Computed values

Y3PdAuAgIn3 [P3], neutral Y_In center, 27-atom cell, from the pure elements
functional: GAM
remark: doubtful: it includes the strain energy of another functional's geometry
defect formation energy: 1.23 eV

hafnium tantalum germanide Hf2TaGe6 [C222], neutral V_Ge center (next to 5 Ge, 4 Hf and 1 Ta), 36-atom cell, from the pure elements
functional: optPBE-vdW
remark: doubtful: it includes the strain energy of another functional's geometry
defect formation energy: 1.78 eV

La-Ag-Cu-Al compound La2AgCu3Al4 [P-4m2], neutral V_Al center (site 3 of 3), 30-atom cell, from the pure elements
functional: GGA-PBEsol
defect formation energy: 1.62 eV

HfSeTe [C2/m], neutral Hf_i center, 36-atom cell, from the pure elements
functional: rVV10
defect formation energy: -0.29 eV

silver gold sulfide AgAuS2 [C2/m], neutral Ag_i center, 36-atom cell, from the pure elements
functional: r2SCAN+rVV10+SOC
remark: doubtful: it includes the strain energy of another functional's geometry
defect formation energy: 0.33 eV

Cd6SSe2Te3 [Pmm2], neutral Te_Cd center (site 1 of 4), 24-atom cell, from the pure elements
functional: r²SCAN
defect formation energy: 2.89 eV

RhCu5 [R32], neutral Cu vacancy (next to 10 Cu and 2 Rh), 24-atom cell, Cu-rich
functional: SCAN+rVV10
remark: doubtful: it includes the strain energy of another functional's geometry
defect formation energy: 1.28 eV

Ba2UCu2S5 [C2/m], neutral S vacancy (site 3 of 3), 30-atom cell, from the pure elements
functional: r²SCAN
remark: doubtful: it includes the strain energy of another functional's geometry
defect formation energy: 4.33 eV